{"compound": "LiAsTe2", "space_group": "R-3m", "method": "G0W0 from r2SCAN (with r2SCAN's spin-orbit coupling added)", "calculated least direct gap by G0W0 with spin-orbit coupling [eV]": 1.40, "calculated excess of the least direct gap over the band gap by G0W0 with spin-orbit coupling [eV]": 0.29}
{"compound": "Li3BiTe3", "space_group": "R3c", "method": "G0W0 from r2SCAN (with r2SCAN's spin-orbit coupling added)", "calculated least direct gap by G0W0 with spin-orbit coupling [eV]": 2.46, "calculated excess of the least direct gap over the band gap by G0W0 with spin-orbit coupling [eV]": 0.34}
{"compound": "Tl2BiF7", "space_group": "Cm", "method": "G0W0 from r2SCAN (with r2SCAN's spin-orbit coupling added)", "calculated least direct gap by G0W0 with spin-orbit coupling [eV]": 5.60, "calculated excess of the least direct gap over the band gap by G0W0 with spin-orbit coupling [eV]": 0.24}
{"compound": "defect chalcopyrite HgIn2Se4", "method": "G0W0 from r2SCAN (with r2SCAN's spin-orbit coupling added)", "calculated least direct gap by G0W0 with spin-orbit coupling [eV]": 1.55, "calculated excess of the least direct gap over the band gap by G0W0 with spin-orbit coupling [eV]": 0.00}
{"compound": "NaBaIrH6", "space_group": "F-43m", "method": "G0W0 from r2SCAN (with r2SCAN's spin-orbit coupling added)", "calculated least direct gap by G0W0 with spin-orbit coupling [eV]": 4.97, "calculated excess of the least direct gap over the band gap by G0W0 with spin-orbit coupling [eV]": 0.09}
{"compound": "Bi2GeO5", "space_group": "Cmc21", "method": "G0W0 from r2SCAN (with r2SCAN's spin-orbit coupling added)", "calculated least direct gap by G0W0 with spin-orbit coupling [eV]": 4.05, "calculated excess of the least direct gap over the band gap by G0W0 with spin-orbit coupling [eV]": 0.15}
{"compound": "RbClF2", "space_group": "I4/mcm", "method": "G0W0 from r2SCAN (with r2SCAN's spin-orbit coupling added)", "calculated least direct gap by G0W0 with spin-orbit coupling [eV]": 7.42, "calculated excess of the least direct gap over the band gap by G0W0 with spin-orbit coupling [eV]": 0.11}
{"compound": "Hg3P2Cl2", "space_group": "C2/m", "method": "G0W0 from r2SCAN (with r2SCAN's spin-orbit coupling added)", "calculated least direct gap by G0W0 with spin-orbit coupling [eV]": 2.63, "calculated excess of the least direct gap over the band gap by G0W0 with spin-orbit coupling [eV]": 0.79}
{"compound": "CaHgCl4", "space_group": "P21/c", "method": "G0W0 from r2SCAN (with r2SCAN's spin-orbit coupling added)", "calculated least direct gap by G0W0 with spin-orbit coupling [eV]": 4.45, "calculated excess of the least direct gap over the band gap by G0W0 with spin-orbit coupling [eV]": 0.02}
{"compound": "CsGaSe2-mC16", "method": "G0W0 from r2SCAN (with r2SCAN's spin-orbit coupling added)", "calculated least direct gap by G0W0 with spin-orbit coupling [eV]": 4.39, "calculated excess of the least direct gap over the band gap by G0W0 with spin-orbit coupling [eV]": 0.04}
{"compound": "CaPb2WO6", "space_group": "R3", "method": "G0W0 from r2SCAN (with r2SCAN's spin-orbit coupling added)", "calculated least direct gap by G0W0 with spin-orbit coupling [eV]": 3.94, "calculated excess of the least direct gap over the band gap by G0W0 with spin-orbit coupling [eV]": 0.23}
{"compound": "rock-salt BaTe", "space_group": "Fm-3m", "method": "G0W0 from r2SCAN (with r2SCAN's spin-orbit coupling added)", "calculated least direct gap by G0W0 with spin-orbit coupling [eV]": 3.16, "calculated excess of the least direct gap over the band gap by G0W0 with spin-orbit coupling [eV]": 0.40}
{"compound": "K3Au3Sb2", "space_group": "R-3m", "method": "G0W0 from r2SCAN (with r2SCAN's spin-orbit coupling added)", "calculated least direct gap by G0W0 with spin-orbit coupling [eV]": 1.28, "calculated excess of the least direct gap over the band gap by G0W0 with spin-orbit coupling [eV]": 0.00}
{"compound": "TlSe3Cl", "space_group": "P2", "method": "G0W0 from r2SCAN (with r2SCAN's spin-orbit coupling added)", "calculated least direct gap by G0W0 with spin-orbit coupling [eV]": 2.90, "calculated excess of the least direct gap over the band gap by G0W0 with spin-orbit coupling [eV]": 0.52}
{"compound": "paratellurite (TeO2)", "method": "G0W0 from r2SCAN (with r2SCAN's spin-orbit coupling added)", "calculated least direct gap by G0W0 with spin-orbit coupling [eV]": 4.57, "calculated excess of the least direct gap over the band gap by G0W0 with spin-orbit coupling [eV]": 0.07}
{"compound": "Zn3(BO3)2", "space_group": "Pnnm", "method": "G0W0 from r2SCAN (with r2SCAN's spin-orbit coupling added)", "calculated least direct gap by G0W0 with spin-orbit coupling [eV]": 5.57, "calculated excess of the least direct gap over the band gap by G0W0 with spin-orbit coupling [eV]": 0.00}
{"compound": "Si2IBr", "space_group": "P3m1", "method": "G0W0 from r2SCAN (with r2SCAN's spin-orbit coupling added)", "calculated least direct gap by G0W0 with spin-orbit coupling [eV]": 1.93, "calculated excess of the least direct gap over the band gap by G0W0 with spin-orbit coupling [eV]": 0.00}
{"compound": "NaNbO2(OH)2", "space_group": "Pc", "method": "G0W0 from r2SCAN (with r2SCAN's spin-orbit coupling added)", "calculated least direct gap by G0W0 with spin-orbit coupling [eV]": 5.87, "calculated excess of the least direct gap over the band gap by G0W0 with spin-orbit coupling [eV]": 0.02}
{"compound": "KBO2", "space_group": "R-3c", "method": "G0W0 from r2SCAN", "calculated least direct gap by G0W0 with spin-orbit coupling [eV]": 7.75, "calculated excess of the least direct gap over the band gap by G0W0 with spin-orbit coupling [eV]": 0.00}
{"compound": "NaBiF4", "space_group": "P3", "method": "G0W0 from r2SCAN (with r2SCAN's spin-orbit coupling added)", "calculated least direct gap by G0W0 with spin-orbit coupling [eV]": 7.25, "calculated excess of the least direct gap over the band gap by G0W0 with spin-orbit coupling [eV]": 0.35}
{"compound": "CsBeH3", "space_group": "Immm", "method": "G0W0 from r2SCAN (with r2SCAN's spin-orbit coupling added)", "calculated least direct gap by G0W0 with spin-orbit coupling [eV]": 7.41, "calculated excess of the least direct gap over the band gap by G0W0 with spin-orbit coupling [eV]": 0.11}
{"compound": "Li2PtH4", "space_group": "P4_2/mnm", "method": "G0W0 from r2SCAN (with r2SCAN's spin-orbit coupling added)", "calculated least direct gap by G0W0 with spin-orbit coupling [eV]": 4.22, "calculated excess of the least direct gap over the band gap by G0W0 with spin-orbit coupling [eV]": 0.27}
{"compound": "RbRhSe2", "space_group": "R-3m", "method": "G0W0 from r2SCAN (with r2SCAN's spin-orbit coupling added)", "calculated least direct gap by G0W0 with spin-orbit coupling [eV]": 1.66, "calculated excess of the least direct gap over the band gap by G0W0 with spin-orbit coupling [eV]": 0.20}
{"compound": "Tl4As2O7", "space_group": "P-3m1", "method": "G0W0 from r2SCAN (with r2SCAN's spin-orbit coupling added)", "calculated least direct gap by G0W0 with spin-orbit coupling [eV]": 4.34, "calculated excess of the least direct gap over the band gap by G0W0 with spin-orbit coupling [eV]": 0.20}